Simulation summary

We ran HSE06 on interstitial Pt in zinc-blende GaAs (space group F-43m) (charge +1, spin 1/2, about C1 symmetry) and found that its net spin on all the As atoms is 0.71 electrons, its net spin on all the Ga atoms is 0.12 electrons and its net spin on all the Pt atoms is 0.17 electrons.